First-principles data

r2SCAN meta-GGA gives HfZrC (C2/m, monoclinic) a DOS at the Fermi level of 0.60 per eV per atom.